Computed values

SrNiZnAl2 [I4mm]
functional: HSE
remark: without LO-TO splitting
top zone-centre optical mode: 285 cm^-1

rhombohedral Mo₃As₂P [R32]
functional: LAK
density of states within about 0.4 eV of the Fermi energy: 0.412 states/eV per atom